Simulation summary

When In substituting for Mo (site 1 of 3) in NbMo3S8 (Pmm2) (1 in 6) is calculated with r2SCAN+D3(BJ), the electronic DOS in a window of about ±0.4 eV centered on the Fermi energy is 0.442 states/eV per atom.

We ran GGA-PBE on neutral Ge$_\text{i}$ in Si$_{3}$CGe$_{2}$ (Cm) (36-atom supercell) and found that its electronic DOS in a window of about ±0.4 eV centered on the Fermi energy is 0.104 states/eV per atom.

We ran PBE+D3(BJ) on Ta$_\text{Nb}$ (site 1 of 2) in Nb$_{2}$WMoS$_{8}$ (P3m1) (25% Ta-doped) (remark: doubtful) and found that its electronic DOS in a window of about ±0.4 eV centered on the Fermi energy is 0.343 states/eV per atom.

When Pt$_{2}$SSe$_{2}$Te (P3m1) is calculated with PBE+D3(BJ) (remark: doubtful), the electronic DOS in a window of about ±0.4 eV centered on the Fermi energy is 0.293 states/eV per atom.

We ran LDA on Ti$_{2}$ZrNbO$_{8}$ (C222) and found that its electronic DOS in a window of about ±0.4 eV centered on the Fermi energy is 0.334 states/eV per atom and its highest spin moment of any atom is 0.000 Bohr magnetons.

We ran SCAN on neutral Y$_\text{i}$ in hcp yttrium (36-atom supercell) and found that its electronic DOS in a window of about ±0.4 eV centered on the Fermi energy is 1.432 states/eV per atom.

We ran GGA-PBEsol on Bi substituting for Mo (site 1 of 2) in VMo2NbO8 (Pmmm) (25% Bi) and found that its electronic DOS in a window of about ±0.4 eV centered on the Fermi energy is 0.573 states/eV per atom and its degree of spin polarisation around E$_{F}$ is 27.74 %.

We ran LDA on neutral Al$_\text{Ga}$ (4-fold site) in Ga$_{2}$AlN$_{2}$As (P3m1) (24-atom supercell) and found that its electronic DOS in a window of about ±0.4 eV centered on the Fermi energy is 0.172 states/eV per atom.

We ran PBE+D3(BJ) on Bi substituting for W (site 3 of 3) in NbW3Se8 (Pmm2) (1 in 6) and found that its electronic DOS in a window of about ±0.4 eV centered on the Fermi energy is 0.447 states/eV per atom.

We ran r²SCAN on a sheet of MoTe2 and found that its electronic DOS in a window of about ±0.4 eV centered on the Fermi energy is 0.228 states/eV per atom.

When KLaAl8 (C2/m) is calculated with GGA-PBEsol, the electronic DOS in a window of about ±0.4 eV centered on the Fermi energy is 0.341 states/eV per atom.

When B$_\text{N}$ in HfNb$_{3}$C$_{2}$N$_{2}$ (P$\bar{6}$m2) (1 in every 8 substituted) is calculated with GGA-PBE, the electronic DOS in a window of about ±0.4 eV centered on the Fermi energy is 0.378 states/eV per atom.

We ran r2SCAN+SOC on P$_\text{C}$ (next to 6 Zr) in ordered Hf$_{0.6}$Zr$_{0.4}$C (R$\bar{3}$m) (20% P-doped) and found that its electronic DOS in a window of about ±0.4 eV centered on the Fermi energy is 0.157 states/eV per atom.

When TaWMo2Se8 (P-6m2) is calculated with PBE+D3(BJ), the electronic DOS in a window of about ±0.4 eV centered on the Fermi energy is 0.203 states/eV per atom.

We ran LDA on PdCo$_{2}$S$_{4}$ (Fd$\bar{3}$m) and found that its electronic DOS in a window of about ±0.4 eV centered on the Fermi energy is 0.501 states/eV per atom.

We ran GGA-PBEsol on Ba$_{2}$WReO$_{6}$ (Fm$\bar{3}$m) and found that its electronic DOS in a window of about ±0.4 eV centered on the Fermi energy is 0.342 states/eV per atom.

We ran r²SCAN on CrNbO$_{4}$ (chromium niobate) (I$\bar{4}$m2) and found that its electronic DOS in a window of about ±0.4 eV centered on the Fermi energy is 0.037 states/eV per atom, its degree of spin polarisation around E$_{F}$ is 80.62 % and its highest spin moment of any atom is 2.851 Bohr magnetons.

We ran r²SCAN on Au substituting for Ag (site 1 of 4) in AgAl (P3m1) (1 in 16) and found that its electronic DOS in a window of about ±0.4 eV centered on the Fermi energy is 0.312 states/eV per atom.

We ran WC on CsCl-type cobalt aluminide (remark: doubtful) and found that its electronic DOS in a window of about ±0.4 eV centered on the Fermi energy is 0.438 states/eV per atom.

We ran PBE+rVV10L on neutral Ta$_\text{Mo}$ in MoTaS$_{4}$ (P$\bar{6}$m2) (24-atom supercell) and found that its electronic DOS in a window of about ±0.4 eV centered on the Fermi energy is 0.448 states/eV per atom.

We ran revPBE on Al substituting for Si in alpha-ZrSi (Pnma) (under -1.6% of biaxial strain in the (001) plane, 25% Al) and found that its electronic DOS in a window of about ±0.4 eV centered on the Fermi energy is 0.376 states/eV per atom.

When Nb5CN4 (I4/m) is calculated with GGA-PBEsol, the electronic DOS in a window of about ±0.4 eV centered on the Fermi energy is 0.400 states/eV per atom.

When ordered In$_{0.6}$Ga$_{0.4}$Sb (R3m) is calculated with r2SCAN+rVV10 (remark: doubtful), the electronic DOS in a window of about ±0.4 eV centered on the Fermi energy is 0.034 states/eV per atom.

We ran GGA-PBEsol on Nb$_\text{Ta}$ in TaWS$_{2}$Se$_{2}$ (P3m1) (1 in every 4 substituted) and found that its electronic DOS in a window of about ±0.4 eV centered on the Fermi energy is 0.357 states/eV per atom.